crystal & case & method & remark & peak absorption cross section at the oxygen K edge (1st peak out of 2) [Mb] & O K-edge XANES peak height (absolute cross section, 2nd of 2 peaks) [Mb] \\
\hline
amorphous InGaZnO4 of low density (4.75 g/cm³) & O atom (neighbours Ga at 1.82 Å (which has 4 O), Zn at 1.92 Å (4 O), In at 2.05 Å (5 O)), defect-free, quenched sample 3, 1 eV broadening, energy scale calibrated to ZnO's measured peak & LAK with a full core hole on r²SCAN geometries & not checked against measurements; a learned potential made the glass & 1.02 & 0.44 \\